With DFT (PBEsol), we obtain for Fe₂W₂Ni (space group Cmmm, no. 65) (remark: doubtful: the cell and its end members may not have kept one structure) a ΔE_mix vs. Fmmm Fe₄Ni and Fmmm W₄Ni of 36.84 meV atom⁻¹.